compound; case; method; remark; result
atomic S adsorbed on hydroxylated monoclinic HfO2(-111), with 2.3 terminal OH and 2.3 bridging OH per nm²; coverage 0.76 per nm²; rev-vdW-DF2//r2SCAN+rVV10; "not checked against measurements; a bond of the surface opens"; adsorption energy (negative if bound) -2.26 eV
O vacancy in a stack of monoclinic HfO₂(001) sandwiched between TaC(001) electrodes; 6.3 Å from the electrode's outer plane at interface 2, in the monoclinic HfO2, at a site bonded to 3 Hf, 7.5×10¹³ per cm²; HSE06; one site in one model; "defect charge state q at the Fermi level of the electrode 0.00 e; Bader electron transfer from the defect to the electrode 0.00; shortest Hf···Hf distance across the vacancy site 3.31 Å"